Calculated properties

Calculations on the (Zr<sub>Al</sub> + Zn<sub>Al</sub>) complex in wurtzite aluminium nitride (charge -1, spin 1/2, about Cs symmetry, nucleus: Al with 4 N at 1.84 to 1.90 Å, 3.26 Å from the atom with the most spin, mean of 2 alike) with DD-PBE0 on HSE06 geometries (remark: the isotropic part lacks core polarization) yield a ²⁷Al isotropic hyperfine coupling constant of 14.1 MHz and a ²⁷Al anisotropic hyperfine constant b (A∥ = a + 2b) of 1.17 MHz.
With DD-PBE0 on HSE06 geometries, we obtain for the (Mg<sub>Al</sub> + Ga<sub>Al</sub>) complex in theta-aluminium oxide (charge 0, spin 1/2, on the Al site with 4 O at a mean 1.77 Å and the Al site with 6 O at a mean 1.93 Å, about C1 symmetry, nucleus: Al with 6 O at 1.87 to 1.97 Å, 1.97 Å from the atom with the most spin) (remark: HSE06, which gave the structure, may spread the hole too far; the isotropic part lacks core polarization) a ²⁷Al isotropic hyperfine coupling constant of -15.2 MHz and a ²⁷Al anisotropic hyperfine constant b (A∥ = a + 2b) of 1.16 MHz.